Computed values

Q: What does PBEsol give for AuIn$_{2}$ [Fm$\bar{3}$m, no. 225]?
A: The ΔE$_{f}$ is -0.3 eV atom⁻¹.
Measurements on it find a formation enthalpy of -18 kcal/mol (298.15 K).